Computed values

YCo2Si2 (Fmmm, #69) (lattice fixed to that of UCo2Si2) was studied in DFT (LDA), where its density of states within about 0.4 eV of the Fermi level equals 0.638 states/eV per atom.

Within GW (G0W0 from PBE), ScYAl2O6 (P-3m1, #164) is found to have a theoretical smallest direct gap of 6.155 eV.